Simulation summary

slab model of the monoclinic HfO2 (110) surface (P21/c, free-standing, 3 cation layers), bare / r²SCAN+rVV10 (remark: not checked against measurements; it may have no barrier to the lower form; only metastable) / interplanar spacing of cation planes 1 and 2, indexed from the surface with the higher vacuum energy level: 1.431 Å / interplanar spacing of cation planes 2 and 3, indexed from the surface with the higher vacuum energy level: 1.987 Å